Computed values

r2SCAN ΔSCF on r2SCAN+rVV10 geometries gives a C atom (in C7H15N2, which has no bond to the surface; bonded to 3 H and N; one of 2 alike) of reacted N,N'-dimethyl-2,4-pentanediimine (enamine) (turned into C7H15N2 (with H from the slab, with no bond to the surface)) on α-cristobalite SiO₂ (101) with silanol number αOH = 4.9 nm⁻² (single silanols) (areal coverage of 0.61 per square nanometer) (remark: its lab check passed, but had no case like this; other products may be lower) a core-level C 1s binding energy (from the vacuum level of the adsorbate-free surface, calibrated to one measured line) of 291.75 eV.